DFT results

Calculations on MgPt5Si [P4/mmm] with r2SCAN meta-GGA yield a shear elastic modulus of 85 GPa and an elastic modulus of 225 GPa. With r2SCAN meta-GGA, we obtain for α-GeTa3 a shear elastic modulus of 78 GPa and an elastic modulus of 208 GPa.